Computed values

According to LAK on r²SCAN geometries, an O atom (bonded to 3 In and 1 Zn; 3.82 Å from the defect) at an O vacancy (charge 0; the missing O was bonded to 1 In and 2 Ga; nearest metals Ga at 1.1 Å, Ga at 1.7 Å, In at 2.6 Å, In at 3.0 Å and Zn at 3.3 Å) in amorphous indium gallium zinc oxide with an atomic ratio of In:Ga:Zn = 2:1:1 (remark: such values missed their lab check; a learned potential made the glass; the sign means little, as η is near 1) has an electric quadrupole coupling constant C_Q of the O-17 nucleus of 2.24 MHz.

According to LAK on r²SCAN geometries, an O atom (bonded to 4 Zn; 3.71 Å from the defect) at interstitial H (charge -1; as a hydroxyl; nearest metals Zn at 2.5 Å, Zn at 2.7 Å, In at 2.8 Å, Zn at 2.8 Å and In at 3.1 Å) in amorphous InZnO_x (In/Zn = 1/2) (remark: such values missed their lab check; a learned potential made the glass; it may ionize in a larger cell; metals trap two of the electrons, and in HSE06 such forms are almost never as stable as charge +1; includes a lasting rearrangement of the glass) has an electric quadrupole coupling constant C_Q of the O-17 nucleus of -1.11 MHz.

According to LAK on r²SCAN geometries, an O atom (bonded to 2 Ga and 1 Zn; to 3 Ga and 1 Zn without the defect; 2.84 Å from the defect) at interstitial H (charge -1; as a hydroxyl; nearest metals Ga at 2.3 Å, Zn at 2.5 Å, Zn at 2.8 Å, Ga at 2.9 Å and In at 2.9 Å) in amorphous indium gallium zinc oxide with an atomic ratio of In:Ga:Zn = 2:3:1 (remark: such values missed their lab check; a learned potential made the glass; it may ionize in a larger cell; metals trap two of the electrons, and in HSE06 such forms are almost never as stable as charge +1) has an electric quadrupole coupling constant C_Q of the O-17 nucleus of 3.51 MHz.

According to DFT (r2SCAN), an O atom (bonded to 2 In and 1 Ga; 2.78 Å from the defect) at interstitial H (charge -1; as a hydroxyl; nearest metals Ga at 2.4 Å, In at 2.8 Å, In at 3.0 Å, In at 3.2 Å and Ga at 3.2 Å) in amorphous indium gallium zinc oxide with an atomic ratio of In:Ga:Zn = 3:2:1 (remark: such values missed their lab check; a learned potential made the glass; it may ionize in a larger cell; metals trap two of the electrons, and in HSE06 such forms are almost never as stable as charge +1; includes a lasting rearrangement of the glass) has an electric quadrupole coupling constant C_Q of the O-17 nucleus of 5.61 MHz and an EFG asymmetry parameter η of 0.71.

At the HSE06 on r²SCAN geometries level, an O atom (bonded to 3 In; to 3 In and 1 Ga without the defect; 2.58 Å from the defect) at an O vacancy (charge +2; the missing O was bonded to 4 In; nearest metals In at 2.2 Å, In at 2.6 Å, In at 2.7 Å, In at 3.1 Å and In at 3.6 Å) in amorphous indium gallium zinc oxide with an atomic ratio of In:Ga:Zn = 3:1:1 (remark: such values missed their lab check; a learned potential made the glass) shows an electric quadrupole coupling constant C_Q of the O-17 nucleus of 5.54 MHz.

At the HSE06 on r²SCAN geometries level, an O atom (bonded to 3 In and 1 Ga; 3.59 Å from the defect) at an O vacancy with one H 4.4 Å away (charge +1; as H on metal; the missing O was bonded to 1 In and 2 Ga; the metals nearest to the vacant site are Ga at 2.1 Å, Ga at 2.5 Å, In at 2.7 Å, In at 3.1 Å and Ga at 3.2 Å) in amorphous InGaO_x (In/Ga = 2/1) (remark: such values missed their lab check; a learned potential made the glass) shows an electric quadrupole coupling constant C_Q of the O-17 nucleus of -2.09 MHz.

At the LAK on r²SCAN geometries level, an O atom (bonded to 2 In and 1 Ga; to 2 In, 1 Ga and 1 Zn without the defect; 2.77 Å from the defect) at an O vacancy holding one H (charge -1; as H on metal; the missing O was bonded to 2 In, 1 Ga and 1 Zn; nearest metals In at 1.7 Å, Ga at 2.0 Å, In at 2.4 Å, Zn at 2.7 Å and Zn at 3.4 Å) in low-density non-crystalline InGaZnO$_{4}$ (mass density 4.75 g/cm³) (remark: such values missed their lab check; a learned potential made the glass; it may ionize in a larger cell; metals trap two of the electrons, and in HSE06 such forms are almost never as stable as charge +1) shows an electric quadrupole coupling constant C_Q of the O-17 nucleus of 3.16 MHz.

According to DFT (r2SCAN), an O atom (bonded to 4 In; to 3 In and 1 Ga without the defect; 2.48 Å from the defect) at an O vacancy holding one H (charge +1; as H on metal; the missing O was bonded to 4 In; nearest metals In at 2.2 Å, In at 2.3 Å, In at 2.3 Å, In at 2.4 Å and In at 3.6 Å) in amorphous In-Ga oxide (In:Ga = 3:1) (remark: such values missed their lab check; a learned potential made the glass) has an electric quadrupole coupling constant C_Q of the O-17 nucleus of 2.77 MHz and an EFG asymmetry parameter η of 0.82.